Simulation summary

We ran rev-vdW-DF2 on the Al/Co-terminated CoAl(110) surface with adsorbed Co(CH₃CH(CH₃)NCHCHNC(CH₃)CH₃) and found that its largest Co-N bond length inside the adsorbate is 1.94 Å and its largest C-N bond length inside the adsorbate is 1.49 Å.